Simulation summary

formula, symmetry, case, functional, remark, conduction-band effective mass [m_0]
Mg2Zn4Se5Te, Cm, -, DFT-PBEsol, -, 0.12
CaSb2O4, C2/m, "sheet, 2 layers", DFT (LDA), -, 0.62
scheelite-type SrCrO4, -, -, MS1, -, 2.22
Rb2LiRhBr6, P-3m1, -, MS1, -, 1.20
AlOCl, Pca21, -, HSE06+D3, -, 0.49
Ga2Al3PSb3As, C2, -, DFT-PBEsol, doubtful: it relaxed to a cell whose proportions differ from the given one's by over 8%, 0.08
KNaCdSnS4, I-4, -, r2SCAN+rVV10, doubtful: it relaxed to a cell whose proportions differ from the given one's by over 8%, 0.30
CsMgKTe2, C2/m, -, DFT-r2SCAN, -, 0.28
Hg3Mg6Se4S2Te3, Cm, -, r2SCAN+D3(BJ), -, 0.13
Cs2K2HgSb2, R-3m, -, DFT-HSE06, -, 0.28
KFeCl4, P21/c, -, DFT (LDA), doubtful, 5.81
ordered ZnAl1.5Ga0.5Se2S2, P222, -, DFT-PBEsol, -, 0.24
Cd3MgZn2Se5Te, Cm, -, DFT-PBEsol, -, 0.08
SrCa5O6, C2/m, -, r2SCAN+D3(BJ)-ATM, doubtful, 0.56
Cs2AsP2, C2/m, -, DFT-r2SCAN, -, 0.60
TeSO4, Ima2, -, DFT-PBEsol, -, 0.59
CrS2, R3m, "ultrathin sheet, 1 layer thick", DFT (LDA), -, 0.87
ordered CaZn0.5Cd0.5As0.5P0.5, Pm, -, DFT-r2SCAN, -, 0.34
LaAlWO6, P312, -, DFT-HSE06, -, 1.14
Cs4KCuBi2, R-3m, -, DFT-r2SCAN, -, 0.19
W2S3Te, P2/m, "sheet, 1 layer", r2SCAN+D3(BJ)-ATM+SOC, -, 0.48
Ga8Te5Se3, Pm, -, rev-vdW-DF2, doubtful: the gap is so narrow that the bands may be inverted, 0.14
ordered GeS0.5Te0.5, Pmc21, "ultrathin sheet, 4L", r2SCAN+rVV10, doubtful, 0.58
ZrS2Br2, P-1, "ultrathin sheet, 1 layer thick", rev-vdW-DF2, -, 2.65
LuTlPo2, R-3m, -, DFT-r2SCAN, -, 0.40
ordered Cd0.375Hg0.625O, P1, -, rev-vdW-DF2, -, 1.37
α-V2O5, -, -, r2SCAN+D3(BJ), -, 2.74
Pb4SnSe2Te3, C2/m, -, DFT-PBEsol, doubtful: it relaxed to a cell whose proportions differ from the given one's by over 8%, 0.12
Ca6HfO8, Fm-3m, -, DFT-r2SCAN, -, 0.70
KNa2YCl6, R-3, -, TM, doubtful, 4.25
Ti2Ni2InSb, I-42d, -, HSEsol, -, 0.50
La2PbI2, P-3m1, "ultrathin sheet, 3L", rVV10, doubtful: the gap is so narrow that the bands may be inverted, 0.23